Simulation summary

According to DFT-HSE06, CaMg3O12Ti4 (Pm) has a computed Eg of 4.21 eV.

According to DFT-HSE06, NbCrB8 (C2/m) has a computed Eg of 0.00 eV.